Computed values

Crystal; System; Theory; Remark; Result
OH-terminated amorphous SiO₂ (4.1 OH nm⁻²); "reaction O-[C3H9Si]* + HfCp(OMe)3 → O-Hf(C5H5)(OMe)2* + [C3H9Si]OMe (HfCp(OMe)3 = (cyclopentadienyl)trimethoxohafnium) at a full inhibitor layer of (dimethylamino)trimethylsilane (bound by SiMe3(NMe2) + H* → SiC3H9* + C2H7N; 2.8 per nm²), at a gas pressure of 10 Pa, in a 1.45 nm² simulation cell"; transition-state theory on HSE06-D3(BJ)//r2SCAN+rVV10; "not checked against measurements; one patch of a glass that a learned potential made; the slab has a lower form; with estimated vibrations"; log10 of the rate constant from the adsorbed state in s⁻¹ at 250 °C -9.5
a-Si₃N₄ with an areal density of 4.3 per nm² for NH₂ and 4.3 per nm² for NH; "reaction [C5H7O2]* + HfCp(NMe2)3 → NMe2* + [C5H7O2]Hf(C5H5)(NMe2)2 (HfCp(NMe2)3 = (cyclopentadienyl)tris(dimethylamido)hafnium) at a full inhibitor layer of acetylacetone (enol) (bound by Hacac + NH2* → C5H7O2* + NH3; 3.4 per nm²), less one molecule per cell,, at a gas pressure of 10 Pa, in a 1.16 nm² simulation cell"; transition-state theory on optB88-vdW//r2SCAN+rVV10; "not checked against measurements; from a constrained structure, not a true saddle; its edge-sharing tetrahedra may be unusually reactive; one patch of a glass that a learned potential made; the slab has a lower form; with estimated vibrations"; log10 of the rate constant from the adsorbed state in s⁻¹ at 250 °C -31.2
OH-terminated amorphous Al₂O₃ (7.2 OH nm⁻²); "reaction O-H* + MoO2Cl2 → O-MoO2Cl* + HCl at a full inhibitor layer of phenol (bound by phenol + OH* → C6H5O* + H2O; 3.6 per nm²), at a gas pressure of 10 Pa, in a 1.11 nm² simulation cell"; transition-state theory on HSE06-D3(BJ)//r2SCAN+rVV10; "not checked against measurements; an unconfirmed saddle; one patch of a glass that a learned potential made; the slab has a lower form; with estimated vibrations"; log10 of the rate constant from the adsorbed state in s⁻¹ at 400 °C 4.4
amorphous HfO2 with 6.7 OH per nm²; "reaction Ru(tmm)(CO)3 → Ru(tmm)(CO)2* + CO (Ru(tmm)(CO)3 = tricarbonyl(trimethylenemethane)ruthenium) at a full inhibitor layer of acetic acid (bound by AcOH + OH* → C2H3O2* + H2O; 6.7 per nm²), less one molecule per cell,, 1.19 nm² cell, gas at 10 Pa"; transition-state theory on HSE06-D3(BJ)//r2SCAN+rVV10; "not checked against measurements; a surface atom is drawn up, over an unknown barrier; from a constrained structure, not a true saddle; one patch of a glass that a learned potential made; with estimated vibrations"; log10 of the rate constant from the adsorbed state in s⁻¹ at 250 °C -35.7